Simulation summary

At the rev-vdW-DF2 level, NEt3 adsorbed on bare W(110) (molecularly adsorbed at 0.88 per nm²) shows a d$_{min}$(N_ads-W_surf) of 2.52 Å.
According to DFT-r2SCAN, oxygen at the Σ13 (431)[-111] symmetric tilt boundary of body-centered cubic Mo (one impurity atom per 1.01 nm²) (remark: not checked against measurements) has a surface segregation energy from an interstitial site in bulk Mo, solute at its most stable site on either fracture surface (negative if bound) of -4.20 eV.
According to ωB97M-V//ωB97X-D3(BJ), the AuF + F⁺ + 2e⁻ channel in the electron ionization of gas-phase AuF$_2$ (remark: not checked against measurements; includes a large, rough spin-orbit shift) has a thermodynamic threshold energy at 0 K of 20.41 eV.
At the DFT-PBEsol level, the band of the Si-N stretch of N bonded to two C and Si (mixed with the motion of the slab's own bonds; one mode per cell) at the reacting site after the step Si-H* + Hf(NEtMe)4 → Si-NEtMe* + HfH(NEtMe)3 on H-passivated Si(100)-2×1 surface made up of H–Si–Si–H dimers (cell area 1.2 nm²) (remark: not checked against measurements; the product may have lower forms; rough, from few k-points) shows an infrared intensity per cell, sum of the two in-plane polarizations of 12 km/mol.
According to HSE06 on r²SCAN geometries, an O atom (bonded to 2 In and 1 Zn; 3.98 Å from the defect) at interstitial H (charge -1; as a hydroxyl; nearest metals Zn at 2.5 Å, Ga at 2.6 Å, In at 2.8 Å, In at 2.9 Å and In at 3.0 Å) in amorphous In-Ga-Zn oxide (In:Ga:Zn = 2:3:1) (remark: such values missed their lab check; a learned potential made the glass; metals trap two of the electrons, and in HSE06 such forms are almost never as stable as charge +1; includes a lasting rearrangement of the glass) has a ¹⁷O quadrupole coupling constant (C_Q) of 4.65 MHz.
According to r²SCAN with a full core hole, an O atom (of a hydroxyl; neighbours Zn at 1.99 Å (which has 5 O), Ga at 2.01 Å (5 O), Zn at 2.25 Å (4 O); H at 0.989 Å; 0.99 Å from the defect) at interstitial H (charge +1; as a hydroxyl; nearest metals Ga at 2.5 Å, Zn at 2.5 Å, Zn at 2.7 Å, Ga at 2.7 Å and Ga at 2.8 Å) in InGaZnO$_4$ in the amorphous state (convolved with a 1 eV broadening function, energies calibrated on the observed peak of ZnO) (remark: such values missed their lab check; a learned potential made the glass; includes a lasting rearrangement of the glass) has an oxygen K-edge XAS onset (0.25 Mb cross-section threshold) of 533.72 eV, a center of mass of the O K-edge XAS spectrum between 528 and 548 eV of 539.69 eV, a location of the 1st of 2 maxima in the O K-edge absorption cross-section of 536.6 eV and an E$_{peak}$ (O K-edge XAS, 2nd of 2 peaks) of 538.9 eV.
At the rev-vdW-DF2 level, the reaction CH4* → CH3* + H* on Si-terminated ZrSi2(021) (axes c < a < b) (remark: this method missed its lab check) shows an energy barrier for the surface reaction from the adsorbed initial state of 1.22 eV and an E$_{TS}$ − E(gas-phase reactant) of 1.09 eV.
According to HSE06 (relaxed in HSE06), nitrogen substituting for oxygen in amorphous indium gallium zinc oxide (In:Ga:Zn = 5:1:3) (O site, d(Zn–O) = 1.91, 1.99 Å and d(In–O) = 2.25 Å in the defect-free cell) (remark: a learned potential made the glass; not checked against measurements, and a related check on crystals missed; one site in one model) has an effective electron correlation energy (U) of -0.49 eV.
According to ωB97M-V//ωB97X-D3(BJ), gaseous As(vinyl)⁺ (cation of: vinylarsenic) has a spin multiplicity of the ground state of 2.
At the transition-state theory on optB88-vdW//r²SCAN+rVV10 level, the reaction O-H* + HfI4 → O-HfI3* + HI on hydroxylated monoclinic ZrO$_2$(-111) facet bearing 4.5 bridging OH groups per square nanometer (cell footprint 1.33 nm², gas pressure set to 10 Pa) (remark: r2SCAN+rVV10 missed its lab check on sticking probabilities; a lower path may exist; other bonds change too) shows a log10 of the backward rate constant (s⁻¹) at 250 °C of 10.8 and a log10 of the probability of reaction per gas-surface collision at 250 °C of 0.0.
According to r²SCAN + Boltzmann transport with a constant relaxation time, Y$_2$RhSi$_3$ in P6$_3$/mmc, No. 194 (DFT-r2SCAN optimised crystal structure) (remark: this method missed its lab check on Hall coefficients for a constant mean free path) has an ordinary low-field Hall coefficient R$_H$ for B ∥ a at 295 K (negative for electrons) of 3.27 ×10⁻¹⁰ m³/C, a weak-field ordinary Hall constant at 295 K for a c-axis field (positive if hole-like) of 30.0 ×10⁻¹⁰ m³/C and an ordinary Hall coefficient R$_0$ in the weak-field limit at 295 K, averaged over directions (negative for electron-like carriers) of 12.2 ×10⁻¹⁰ m³/C.
At the r²SCAN+rVV10 level, the reaction O-H* + MoOCl4 → O-MoOCl3* + HCl at a full inhibitor layer of acetic acid (bound by AcOH + OH* → C2H3O2* + H2O; 3.4 per nm²) on a-SiO$_2$ with an OH site density of 4.1 sites/nm² (1.45 nm² supercell) (remark: not checked against measurements; an unconfirmed saddle; one patch of a glass that a learned potential made; the slab has a lower form) shows a ΔE‡ relative to the separated reactants of 1.50 eV, an activation energy from the adsorbed state of 2.50 eV and a shift of the transition-state energy by the inhibitor, inhibited less uninhibited surface, each at its best site of 1.94 eV.
At the r²SCAN-D4//ωB97X-D3(BJ) level, the gas-phase dissociative ionization e⁻ + ReI2 → ReI + I⁺ + 2 e⁻ (remark: not checked against measurements; includes a large, rough spin-orbit shift; a ground state's spin is unsure) shows a thermodynamic threshold energy at 0 K of 13.85 eV.
At the rev-vdW-DF2 level, single Pb atom on S-deficient freestanding monolayer 1H-TaS$_2$, one S atom removed from the top surface (at the first-order saddle point of the penetration path) shows a ΔE$_{def}$(sheet) of 5.74 eV.
At the PBE0-D3(BJ) level, gaseous GaCl2(NiPr2) shows an electric dipole moment of 3.28 D, a highest occupied molecular orbital (HOMO) energy of -6.78 eV, a computed HOMO-LUMO separation of 5.74 eV, a zero-point energy (ZPE) of 519.6 kJ mol⁻¹, an absolute entropy at 298 K (standard state) of 493 J/(mol K) and a wavenumber of the strongest IR-active mode in the harmonic approximation of 3129 cm^-1.
According to rev-vdW-DF2 on r²SCAN+rVV10 geometries, one Ar atom in Si$_{44}$N$_{62}$H$_{26}$ model of a-SiN:H with 20% hydrogen content (at the bottleneck of one cell, in a ring of 9 Si and 9 N atoms, centered 1.69 Å from the nearest atom of the unperturbed glass, shortest contact Ar–H 2.23 Å) (remark: not checked against measurements; the glass is a bond-switching model) has an E$_a$ for permeation (highest transition state on the easiest route through the glass vs. the free gas) of 1.77 eV and a migration barrier from the lowest-energy site to the highest saddle point on the most favorable path through the glass of 2.07 eV.